Computed values

- CH₂CH_ads on iridium (111): r2SCAN+rVV10//rev-vdW-DF2 (remark: the same calculation in rev-vdW-DF2 missed its lab check; some starts fell apart, so it may be short-lived) formation energy (against CH4(g) and H2(g)) 1.39 eV
- SiCH₂CHCH₂ adsorbate on CoSi₂(111), Si-terminated: RPBE//rev-vdW-DF2 (remark: the same calculation in rev-vdW-DF2 missed its lab check) formation energy (against CH4(g), SiH4(g) and H2(g)) 2.85 eV